According to r2SCAN, orthorhombic SrHf$_{5}$N$_{7}$ (Cmcm) has a formation energy of -1.9 eV per atom. According to r²SCAN+rVV10, hexagonal LuPt$_{2}$B (P6$_{2}$22) has a formation energy of -1.1 eV per atom. According to GW (G0W0 from r²SCAN), TiBe16Ge7Si8P32 (I-4) (start: r²SCAN) has a computed band gap of 1.9 eV. According to HSE06, cubic Tl$_{3}$LaO$_{6}$ (Ia-3) has a computed least direct gap of 1.34 eV and a computed band gap with spin-orbit coupling of 1.30 eV. According to HSE06 with spin-orbit coupling where it matters, at 300 K, stannite Cu2ZnGeS4 (I-42m) has a density-of-states mass of the holes in HSE06 of 1.21 mₑ. At the HSE06 level, monoclinic Ba$_{4}$Mo$_{3}$O$_{10}$ (P2$_{1}$) shows a computed band gap of 1.3 eV. At the r2SCAN level, K2Ag2SnSe4 (P2/c) shows a magnetic moment of 0.0 μB per atom. At the r²SCAN+rVV10 level, tetragonal Ca$_{8}$Bi$_{5}$As (I-4) (remark: with most of the surface rearranged) shows an elongation of the equilibrium shape of 1, a flatness of the equilibrium shape of 1, a share of the equilibrium shape on its main form of face of 21 %, a mean surface energy of the equilibrium shape of 0.70 J/m², a formation energy of a 5 nm particle of -0.911 eV per atom and a sphericity of the equilibrium shape of 0.97. According to r²SCAN+rVV10, the (001) surface of TaPt3 (Pmmn) has a work function of 5.3 eV. According to r2SCAN, orthorhombic Sm$_{3}$Pd$_{2}$Ge$_{3}$ (Cmcm) has a bulk modulus of 87 GPa. According to r2SCAN, MoPt2 (Immm) has a bulk modulus of 296 GPa. At the a learned potential level, BiInTe2 (R-3m) (pair: Bi In) shows a cost of the cheapest exchange of two atoms by a learned potential, in cells that it relaxed and DFT didn't of 0.15 eV and a height of the lowest other order in the smallest cells, or in any if it lies clearly below the crystal, by a learned potential, in cells that it relaxed and DFT didn't of 2 meV per atom. According to r²SCAN+rVV10, averaged at 300 K, monoclinic AgMo$_{2}$SbO$_{8}$ (C2/m) has a mean hole mass of 1.79 mₑ. According to revTPSS, rhombohedral IrSi$_{64}$ (R-3m) has a density of 2.55 g/cm³ and a states at Fermi level of 0.14 per eV per atom. Experiment gives ZrSe2 (P-3m1) a density of 5.47 g/cm³ and a cohesive energy of 5.09 eV per atom (heats of formation). At the r²SCAN+rVV10 level, 1T-zirconium(IV) selenide shows a density of 5.37 g/cm³, an energy above competing phases of -129 meV/atom and a cohesive energy of 5.35 eV/atom. Experimentally, MgSiP2 (I-42d) has a density of 2.3 g/cm³ (chalcopyrite, 298 K, X-ray). According to r2SCAN, chalcopyrite magnesium silicon diphosphide has a density of 2.28 g/cm³, an energy above competing phases of -76 meV/atom and a cohesive energy of 3.82 eV/atom.